Simulation summary

Crystal; Symmetry; System; Theory; Remark; Result
wurtzite BeTe; -; -3.6% (0001) biaxial strain; PBE; -; "strain-induced change in total energy 28.19 meV per atom; mean in-plane stress σ_∥ (positive = tensile) -5.851 GPa"
MgZn3O4; P3m1; uniaxial strain ε = -3% along [0001]; PBE; -; "strain-induced change in total energy 4.553 meV per atom; uniaxial stress (tension positive) -3.474 GPa"
RbO4Cl; F-43m; +2.4% (001) biaxial strain; LDA; -; "strain-induced change in total energy 1.935 meV per atom; mean in-plane stress σ_∥ (positive = tensile) 0.956 GPa"
SnSi7; Pm; -1% (001) biaxial strain; PBE; -; "strain-induced change in total energy 2.013 meV per atom; mean in-plane stress σ_∥ (positive = tensile) -1.486 GPa"
In2Ga3AlP6; Cm; +1.5% uniaxial strain along [010]; PET-OMAD-S (machine-learned potential); -; "strain-induced change in total energy 1.521 meV per atom; uniaxial stress (tension positive) 1.492 GPa"
InGaSeTe; R3m; -1.2% (0001) biaxial strain; RPBE+D3; -; "strain-induced change in total energy 2.380 meV per atom; mean in-plane stress σ_∥ (positive = tensile) -0.976 GPa"
HgZn3Se2Te2; P3m1; -1.5% (0001) biaxial strain; PET-OMAD-S (machine-learned potential); -; "strain-induced change in total energy 3.446 meV per atom; mean in-plane stress σ_∥ (positive = tensile) -1.393 GPa"
YScAlN3; Imm2; uniaxially strained by +2.4% along [001], zero transverse strain; PET-OMAD-S (machine-learned potential); -; "strain-induced change in total energy 8.131 meV per atom; uniaxial stress (tension positive) 9.066 GPa"
HfRhGe; P-62m; +2% (0001) biaxial strain; PBEsol; doubtful; strain-induced change in total energy 7.811 meV per atom
GeSb2Te4; R-3m; uniaxially strained by +2% along [1-100], zero transverse strain; LDA; -; "strain-induced change in total energy 2.564 meV per atom; uniaxial stress (tension positive) 1.355 GPa"
InGaTe2; I222; -1% (100) biaxial strain; PBE; -; "strain-induced change in total energy 0.988 meV per atom; mean in-plane stress σ_∥ (positive = tensile) -0.409 GPa"
zinc-blende HgSe; F-43m; -2.4% (111) biaxial strain; Stillinger-Weber (force field); -; "strain-induced change in total energy 8.995 meV per atom; mean in-plane stress σ_∥ (positive = tensile) -2.174 GPa"